{"formula": "Ta2Co", "sg": "I4/mcm, no. 140", "xc": "r2SCAN+rVV10", "heat of formation [eV/atom]": -0.19}
{"formula": "CsCl-type GdAl", "xc": "DFT (PBEsol)", "net spin moment [Bohr magnetons per atom]": 3.52}